compound; space group; functional; formation energy [eV atom⁻¹]
BaInAs; I41md; DFT (PBEsol); -0.66